Computed values

Q: What does HSE06+D3(BJ) give for Te substituting for Se (site 7 of 7) in Sn3GeSSe7 (space group P3m1) (1 in 28)?
A: The calculated widest gap near the Fermi level is 0.509 eV and the calculated gap between filled and empty levels is 0.509 eV.

Task: estimate the vdW-DF3-opt2 result for Hg$_{3}$Zn$_{2}$Te$_{5}$ (100) (space group C2) (20.0 Å thick layer) (remark: doubtful: it includes the strain energy of another functional's geometry).
Answer: surface energy 0.5 J/m2

Task: estimate the HSE06 hybrid DFT result for the (010) surface of SrAu3Sn3 (space group Pmmn) (11.2 Å film) (remark: doubtful: it includes the strain energy of another functional's geometry).
Answer: surface energy 0.7 J/m2

Task: estimate the vdW-DF-C09 result for a neutral La vacancy in LaPt2Ag3 (space group P6/mmm) (36-atom cell).
Answer: density of states within about 0.4 eV of the Fermi level 0.345 states/eV per atom

Task: estimate the rMS-RPBEl result for Nb$_{3}$WMo$_{4}$ (space group P4/mmm).
Answer: density of states within about 0.4 eV of the Fermi level 0.571 states/eV per atom

Q: What does r2SCAN meta-GGA give for Pd$_{\mathrm{Rh}}$ in Mg$_{3}$TiRh$_{4}$ (space group P4/mmm) (substituted fraction x = 1/16)?
A: The substitution energy is -0.3 eV.

Task: estimate the DFT (PBEsol) result for KSnH (space group Ama2).
Answer: lowest optical phonon at the zone centre (negative if imaginary) 42.21 cm⁻¹

Task: estimate the HSE06 hybrid DFT result for ScInZnSe$_{3}$ (010) (space group P2$_{1}$/m) (7.7 Å thick layer).
Answer: calculated band gap 2.0 eV